Simulation summary

bare Si(100) in the p(2×2) buckled-dimer reconstruction, N atom (in C8H24N4Ta; bonded to 2 C and Ta; one of 3 alike) of reacted Ta(NMe2)5 (split into C6H18N3Ta (on Si) and 2 × C2H6N (on Si)), θ = 0.85 nm⁻² by HSE06 ΔSCF on r2SCAN+rVV10 geometries (remark: its lab check passed, but had no case like this; other products may be lower) => core-level N 1s binding energy (from the vacuum level of the adsorbate-free surface, calibrated to one measured line) 404.38 eV
gaseous MnH(CO)3, name: tricarbonylhydridomanganese by ωB97M-V//ωB97X-D3(BJ) (remark: a ground state's spin is unsure; spin-contaminated) => change in the anion's energy on relaxing from the neutral's geometry -0.33 eV